First-principles data

When In2S3 (I41/amd) is measured, the formation enthalpy is -356 kJ/mol. Within r2SCAN+rVV10, In2S3 (P-3m1) is found to have a formation energy per atom of -0.8 eV per atom. a (0001)-oriented Na$_2$SiH$_6$ surface (P$\bar{3}$m1) was studied in r2SCAN, where its E$_{surf}$ equals 0.2 J m-2. YAl(BO$_3$)$_2$ (Ibam) was studied in r2SCAN+rVV10, where its magnetic moment per atom equals 0.0 μB/atom. Within r2SCAN, Ba3Os4O12 (Im-3m) is found to have a volume of 13 Å^3/atom.